DFT results

PBE0-D3(BJ)//ωB97X-D3(BJ) run on gas-phase electron-impact dissociative ionization MoCl5(NiPr2) + e⁻ → NiPr2⁺ (rearranged) + MoCl5 + 2e⁻ (remark: not checked against measurements) finished: thermochemical threshold energy at 0 K = 5.73 eV